DFT (r2SCAN) gives CaCu2Al3 in P6/mmm an atomic volume of 17 A^3/atom.
DFT (r2SCAN) gives HgZnS2 in Pmc2_1 an atomic volume of 23 A^3/atom.